Simulation summary

Calculations on Rh$_3$ZnAl$_2$ [P$\bar{3}$m1] with r²SCAN yield a modulus of rigidity of 112 GPa and a Young's modulus E of 284 GPa.
Calculations on Li$_2$AuGe [F$\bar{4}$3m] with r²SCAN yield a modulus of rigidity of 35 GPa and a Young's modulus E of 90 GPa.